Simulation summary

compound & symmetry & system & method & remark & result \\
\hline
one Ar atom on free-standing monolayer h-BN with a ten-atom hole (two fused rings) whose 8 rim atoms each carry one H & - & the relaxed defect's two sides differ, and one is called the upper & r²SCAN+rVV10 & - & zero-point correction to the energy relative to the free gas (at the transition state for passing through) 0.016 eV \\
polar Pca2_1 HfO$_{2}$(001) slab between the (111) faces of two copper electrodes shorted together & - & single-domain film of 8 cation layers, sharp interfaces, fcc Cu electrodes strained to the film lattice, P relative to cubic fluorite & LDA on r²SCAN+rVV10 geometries & the same calculation in HSE06 missed its lab check; the electrode is strained by up to 5.3% & electron barrier (interface that the polarization points away from) 2.16 eV; electron barrier (interface that the polarization points toward) 2.35 eV; hole barrier (interface that the polarization points away from) 2.18 eV; hole barrier (interface that the polarization points toward) 1.98 eV \\
Al1 Ni1 & Pm-3m & $\mathrm{Ag_{Ni}}$ & RPBE + defect scattering theory & not checked against measurements; may not be converged with the cell's size & residual resistivity in the dilute limit 0.707 μΩ cm per at.% \\
gas-phase ligand exchange Pt(acac)2 + SiH2Cl2 → Pt(acac)Cl + SiH2ClOC(CH3)(CHC(CH3)(O)) & - & acac: acetylacetonate & r²SCAN-D4//ωB97X-D3(BJ) & not checked against measurements & transition-state enthalpy at 298 K (relative to the separated reactants, singlet path, step 2 of 2) 88.1 kJ/mol \\
a-Al$_{2}$O$_{3}$ with an OH site density of 7.2 sites/nm² & - & reaction HCOOH → CHO2* + H*, 1.11 nm² supercell & optB88-vdW//r²SCAN+rVV10 & not checked against measurements; one patch of a glass that a learned potential made; the slab has a lower form & reaction energy (from the separated reactants to the adsorbed products) -1.36 eV \\
wurtzite ZnO with Be on 25% of the cation sites & - & (0001) film at -3% biaxial strain, one quasi-random Zn36Be12O48 cell, single domain & LDA & not checked against measurements & piezoelectric constant e31 -0.87 C/m²; piezoelectric constant e15 -0.61 C/m²; piezoelectric constant e31,f of a clamped film -1.16 C/m² \\
Si(111), with one H on each top Si atom, then modified (H replaced by Br: 2.6 per nm²) & - & recoil ejection of Br from the surface, kick along the outward normal to the Br atom, which has 1 Br-Si bond to the surface and is outermost, 1.15 nm² cell at 0 K & r²SCAN & - & length of its Br-Si bond to the surface (before the kick) 2.25 Å; Bader charge of the kicked Br (before the kick) -0.66 e \\
the reaction Mo((CH3)3CN)* → MoN* + CH3C(CH3)CH3* on Mo/N-terminated β-Mo2N(001) & - & - & RPBE//rev-vdW-DF2 & the program warned about an electronic state; the barrier may be too low, as DFT didn't follow the whole path & activation barrier from the adsorbed reactant 1.37 eV \\
gaseous IrCp(OH2) & - & name: aqua(cyclopentadienyl)iridium & ωB97M-V//ωB97X-D3(BJ) & a ground state's spin is unsure & electronic energy of the singlet relative to the triplet 0.27 eV \\
CH adlayer on the Si-terminated RhSi(011) surface (MnP-type structure, axes b < a < c) & - & surface cell area 1.58 nm² & rev-vdW-DF2 & the surface itself rearranges & work function (12.0 per nm²) 4.22 eV; mean Bader charge per adsorbate (12.0 per nm²) -1.26 e; work function (12.6 per nm²) 4.14 eV; mean Bader charge per adsorbate (12.6 per nm²) -1.21 e \\
one oxygen atom introduced into the amorphous TaC structure & - & mean across simulation boxes, uncorrected for zero-point motion & r²SCAN & not checked against measurements; the glass itself settled at a site, which makes this unsure; a most stable site has a host atom moved to another place, and a lower one may have been missed; for H in metallic glasses such barriers are mostly above the measured ones; a learned potential made the glass & activation energy of diffusion 3.44 eV \\
beta-brass (CuZn) & - & - & TASK & not checked against measurements & product ρλ of resistivity and mean free path (constant mean free path) 7.15 ×10⁻¹⁶ Ω m² \\
clean TiN (100) facet & - & reaction Mo(C6H6)2 → C12H11Mo* + H* (by C-H scission, on the surface's metal atoms), 1.16 nm² supercell & optB88-vdW//r²SCAN+rVV10 & r2SCAN+rVV10 missed its lab check on barriers; a structure isn't fully relaxed & transition-state energy (relative to the separated reactants) 0.31 eV \\
amorphous phase of Si$_{2}$N$_{2}$O & - & reaction Si-N + HBr → Si-Br + H-N of one molecule with one Si-N bond, minimum encountered when sampling such bonds & r²SCAN+rVV10 & this method missed its lab check on reaction energies; a learned potential made the glass & reaction energy (from the free gas and the empty glass, negative if favourable) -0.94 eV \\
α-cristobalite SiO$_{2}$(101) with 4.9 Q³ silanols/nm² & - & Sn atom (in C9H27N3Sn; bonded to 3 N and C, and to O of the surface) of reacted Sn(iPr)(NMe2)3 (turned into C9H27N3Sn (with H2 from the slab, on O)), surface coverage 0.61 nm⁻² & r²SCAN ΔSCF on r²SCAN+rVV10 geometries & its lab check passed, but had no case like this; its calibration, in a metal, may not carry over; other products may be lower & core-level Sn 3d5/2 binding energy (from the vacuum level of the adsorbate-free surface, calibrated to one measured line) 492.62 eV \\
gaseous SiHFI2 & - & name: fluorodiiodosilane & binary-encounter-Bethe (BEB) theory on Hartree-Fock orbitals with an ωB97M-V threshold & not checked against measurements & peak total electron-impact ionization cross section 13.5 Å²; electron energy at the peak of the ionization cross section 61 eV \\
Ni2 P2 Y1 & I4/mmm & crystal structure from r2SCAN & HSE06 + Boltzmann transport with a constant relaxation time & the same calculation in r2SCAN missed its lab check on Hall coefficients for a constant mean free path & ordinary weak-field Hall coefficient at 295 K (negative if electron-like) (field along a) 1.27 ×10⁻¹⁰ m³/C; ordinary weak-field Hall coefficient at 295 K (negative if electron-like) (field along c) 1.47 ×10⁻¹⁰ m³/C; ordinary weak-field Hall coefficient at 295 K (negative if electron-like) (averaged over directions) 1.34 ×10⁻¹⁰ m³/C \\
peroxide defect formed by hole self-trapping (charge state +2) in amorphous In-Ga-Zn-O (In:Ga:Zn = 4:1:1) & - & within a few Å of a VBM O site, initial bond lengths: O–Zn 1.91 and 1.91 Å, O–In 2.12 Å & DD-PBE0 & a learned potential made the glass; not checked against measurements, and a related check on crystals missed; one site in one model & transition level below conduction band (+2/0) 1.59 eV; transition level above valence band (+2/0) 1.31 eV \\
a free-standing (110) film of 13 cation layers cut from anatase (I41/amd) TiO2 & - & bare & r²SCAN+rVV10 & not checked against measurements & effective coordination number in cation layer 7 (counted from the surface, mean of both faces) 6.0 \\
O-site N dopant in amorphous InGaZnO (In/Ga/Zn = 2/1/3) & - & charge 0, with N bonded to Zn at 1.95 Å, Zn at 2.03 Å, In at 2.26 Å, In at 2.37 Å & r²SCAN & a learned potential made the glass & Bader charge of that N -1.19 e \\
noncentrosymmetric orthorhombic Pca2₁ polymorph of Hf$_{0.5}$Zr$_{0.5}$O$_{2}$ & - & (111) layer under equibiaxial strain of -3%, one Hf$_{16}$Zr$_{16}$O$_{64}$ special quasi-random cell, domain-wall-free switching through Pbcm with oxygen displaced across the cation layers & LDA & the same calculation in r2SCAN+rVV10 missed its lab check; real films switch at far lower fields & intrinsic coercive field from the path's steepest slope (forward) 16.9 MV/cm; intrinsic coercive field from the path's steepest slope (backward) 16.3 MV/cm \\
surface-bound TiI4 on (210)-oriented TiSi (silicon termination, axial lengths b < c < a) & - & - & detailed balance with unit sticking on rev-vdW-DF2 & this method missed its lab check on binding energies & log10 of the desorption rate constant in s⁻¹ (200 °C) -14.9; log10 of the desorption rate constant in s⁻¹ (300 °C) -9.3; log10 of the desorption rate constant in s⁻¹ (400 °C) -5.4 \\
amorphous In-Ga-Zn-O (In:Ga:Zn = 4:2:3) & - & O atom (neighbours Zn at 1.93 Å (which has 3 O), Zn at 2.02 Å (4 O), In at 2.17 Å (4 O), In at 2.18 Å (5 O); 2.6 Å from the defect) at an O vacancy holding one H (charge +1; as H on metal; the missing O was bonded to 2 In and 1 Zn; nearest metals In at 2.0 Å, Zn at 2.1 Å, In at 2.1 Å, Ga at 3.5 Å and In at 3.5 Å) & r²SCAN & such values missed their lab check; a learned potential made the glass & quadrupole coupling C_Q of ¹⁷O -2.34 MHz; field-gradient asymmetry η 0.59 \\
gaseous VBr2 & - & name: vanadium dibromide & CCSD(T)//ωB97X-D3(BJ) & not checked against measurements & vertical ionization energy 9.28 eV; adiabatic ionization energy 8.86 eV; vertical electron affinity 1.55 eV; adiabatic electron affinity 1.65 eV; anion vertical detachment energy 1.90 eV \\
solid Zn(C4H11NO)(acac)2 (C4H11NO has SMILES CN(C)CCO) & - & 2 formula units per primitive cell of the P-1 molecular crystal & PBE0-D4//rev-vdW-DF2 & the same calculation in rev-vdW-DF2 missed its lab check on differences between like compounds & static sublimation energy (no vibrations) 134.6 kJ/mol; sublimation enthalpy at 298 K (estimated as the static energy minus 2RT) 129.6 kJ/mol; D4 dispersion part of the static sublimation energy 117.8 kJ/mol \\
Ga1 Sb1 & F-43m & Se substituting for Sb at the (111) coherent twin boundary, twinned by rotation, not reflection, net charge +1 & r²SCAN & not checked against measurements & segregation energy (on the site nearest the fault plane, negative if bound, from the side of the polar fault on which the guest's energy is lower) -0.014 eV \\
gaseous CoCl2(NCMe) & - & NCMe: acetonitrile & r²SCAN-D4//PBE0-D3(BJ) & - & energy of the broken-symmetry doublet relative to the quartet 52.4 kJ/mol \\
gaseous MnH & - & name: manganese monohydride & ωB97X-D3(BJ) & a ground state's spin is unsure & zero-point energy 0.095 eV; harmonic wavenumber 1532 cm-1 \\
zinc blende AlN with Ga on 8.33% of the cation sites & - & stress-free, one quasi-random Al44Ga4N48 cell & LDA & the same calculation in HSE06 missed its lab check & calculated band gap (counting any defect levels) 3.23 eV \\
m-HfO$_{2}$ & - & $\mathrm{Cr_{Hf}}$, charge +2, spin 1, about C1 symmetry, nucleus: Cr with 6 O at 1.65 to 2.18 Å, part of the defect and with the most spin & DD-PBE0 on HSE06 geometries & transition-metal guests' couplings missed their lab check; a lower, rearranged state exists; the orbital term is left out, and may be large & isotropic ⁵³Cr hyperfine coupling a 15.0 MHz; axial ⁵³Cr hyperfine coupling b (A∥ = a + 2b) 13.4 MHz \\
amorphous In-Ga-Zn oxide (In:Ga:Zn = 1:3:2) & - & O atom (bonded to 2 Ga and 1 Zn; 3.08 Å from the defect) at an O vacancy holding two H (charge +2; as one H on metal and a hydroxyl; the missing O was bonded to 2 In and 1 Ga; nearest metals Ga at 1.9 Å, In at 2.1 Å, In at 2.2 Å, Ga at 3.2 Å and Ga at 3.2 Å) & LAK on r²SCAN geometries & such values missed their lab check; a learned potential made the glass & quadrupole coupling C_Q of ¹⁷O 5.44 MHz \\
wz-GaN:Zn,Zr with 16.7% Zn and 16.7% Zr as percentages of all cation sites & - & (0001)-oriented film at 0% biaxial strain, single Ga$_{32}$Zn$_{8}$Zr$_{8}$N$_{48}$ special quasirandom structure, monodomain & r²SCAN+rVV10 & - & clamped-ion piezoelectric constant e33 -0.93 C/m²; internal-strain part of the piezoelectric constant e33 2.71 C/m²; clamped-ion elastic constant C33 397 GPa \\